Calculated properties

La4TiO4Se4 in No. 12 by r2SCAN + spin-orbit coupling (remark: The undoped crystal's own electrons and holes change the coefficient by 10 μV/K or more up to 10¹⁸ per cm³ at 600 K and up to 10¹⁹ at 900 K, and the second set's often at heavier doping and lower temperature too. Those values, of which some even have their sign reversed, hang on the gap, and on giving electrons and holes the same relaxation time. r2SCAN usually makes a gap too narrow. HSE06 gives these bands a gap of 1.42 eV) => intrinsic carrier density at 600 K 1.8e+17 cm^-3, intrinsic carrier density at 900 K 3.9e+18 cm^-3
kesterite-type Ag2ZnGeSe4 by HSE06 + spin-orbit coupling => intrinsic carrier density at 900 K 1.2e+16 cm^-3
RbBiS2 in R-3m by r2SCAN + spin-orbit coupling (remark: The undoped crystal's own electrons and holes change the coefficient by 10 μV/K or more up to 10¹⁸ per cm³ at 900 K, and the second set's often at heavier doping and lower temperature too. Those values hang on the gap, and on giving electrons and holes the same relaxation time. r2SCAN usually makes a gap too narrow. HSE06 gives these bands a gap of 1.49 eV) => intrinsic carrier density at 900 K 2e+17 cm^-3
Bi2Sn3Te2S4 in No. 166 by HSE06 + spin-orbit coupling => intrinsic carrier density at 300 K 4.9e+17 cm^-3, intrinsic carrier density at 600 K 5.5e+18 cm^-3, intrinsic carrier density at 900 K 1.8e+19 cm^-3
Hg2As3Br in C2/c by HSE06 + spin-orbit coupling => intrinsic carrier density at 900 K 1.4e+16 cm^-3
ordered Mg0.5Cd0.5Te0.5Se0.5 in No. 160 by r2SCAN + spin-orbit coupling => intrinsic carrier density at 900 K 7e+15 cm^-3
Rb2P3 in No. 69 by r2SCAN + spin-orbit coupling (remark: The undoped crystal's own electrons and holes change the coefficient by 10 μV/K or more up to 10¹⁸ per cm³ at 900 K, and the second set's often at heavier doping and lower temperature too. Those values hang on the gap, and on giving electrons and holes the same relaxation time. r2SCAN usually makes a gap too narrow. HSE06 gives these bands a gap of 1.35 eV) => intrinsic carrier density at 600 K 5e+15 cm^-3, intrinsic carrier density at 900 K 2.8e+17 cm^-3
Ag2PdCl4 in No. 64 by r2SCAN + spin-orbit coupling (remark: The undoped crystal's own electrons and holes change the coefficient by 10 μV/K or more up to 10¹⁸ per cm³ at 900 K, and the second set's often at heavier doping and lower temperature too. Those values hang on the gap, and on giving electrons and holes the same relaxation time. r2SCAN usually makes a gap too narrow. HSE06 gives these bands a gap of 2.32 eV) => intrinsic carrier density at 600 K 8.9e+15 cm^-3, intrinsic carrier density at 900 K 7.3e+17 cm^-3
ordered CdTe0.75Se0.25 in No. 160 by HSE06 + spin-orbit coupling => intrinsic carrier density at 600 K 1.4e+15 cm^-3, intrinsic carrier density at 900 K 5.3e+16 cm^-3
Sb2SeS2 in No. 62 by HSE06 + spin-orbit coupling => intrinsic carrier density at 600 K 3.4e+16 cm^-3, intrinsic carrier density at 900 K 8.6e+17 cm^-3
Ho3AlC in Pm-3m by r2SCAN + spin-orbit coupling (remark: The undoped crystal's own electrons and holes change the coefficient by 10 μV/K or more up to 10²⁰ per cm³ at 300 K, up to 10²¹ at 600 K and up to 10²¹ at 900 K, and the second set's often at heavier doping and lower temperature too. Those values, of which some even have their sign reversed, hang on the overlap, and on giving electrons and holes the same relaxation time. r2SCAN can close a real gap. In the DFT code and without spin-orbit coupling, HSE06 gives these bands no gap) => intrinsic carrier density at 300 K 1e+20 cm^-3, intrinsic carrier density at 600 K 1.9e+20 cm^-3, intrinsic carrier density at 900 K 3.4e+20 cm^-3
NdPdAs in No. 194 by DFT-HSE06 => intrinsic carrier density at 300 K 4.7e+20 cm^-3, intrinsic carrier density at 600 K 5.3e+20 cm^-3, intrinsic carrier density at 900 K 6.1e+20 cm^-3
Ba4YCuW2O12 in P4/mmm by HSE06 + spin-orbit coupling => intrinsic carrier density at 900 K 6.8e+16 cm^-3
YB2C2 in P4/mbm by HSE06 + spin-orbit coupling => intrinsic carrier density at 300 K 3.5e+21 cm^-3, intrinsic carrier density at 600 K 3.5e+21 cm^-3, intrinsic carrier density at 900 K 3.6e+21 cm^-3
SrZnSbF in No. 129 by r2SCAN + spin-orbit coupling (remark: The undoped crystal's own electrons and holes change the coefficient by 10 μV/K or more up to 10¹⁹ per cm³ at 300 K, up to 10²⁰ at 600 K and up to 10²⁰ at 900 K, and the second set's often at heavier doping and lower temperature too. Those values, of which some even have their sign reversed, hang on the gap, and on giving electrons and holes the same relaxation time. r2SCAN usually makes a gap too narrow. HSE06 gives these bands a gap of 0.35 eV) => intrinsic carrier density at 300 K 1.2e+19 cm^-3, intrinsic carrier density at 600 K 3e+19 cm^-3, intrinsic carrier density at 900 K 5.3e+19 cm^-3
RbAuBr3 in No. 12 by r2SCAN + spin-orbit coupling (remark: The undoped crystal's own electrons and holes change the coefficient by 10 μV/K or more up to 10¹⁹ per cm³ at 600 K and up to 10²⁰ at 900 K, and the second set's often at heavier doping and lower temperature too. Those values, of which some even have their sign reversed, hang on the gap, and on giving electrons and holes the same relaxation time. r2SCAN usually makes a gap too narrow. HSE06 gives these bands a gap of 0.76 eV) => intrinsic carrier density at 300 K 1e+16 cm^-3, intrinsic carrier density at 600 K 1.4e+18 cm^-3, intrinsic carrier density at 900 K 9.7e+18 cm^-3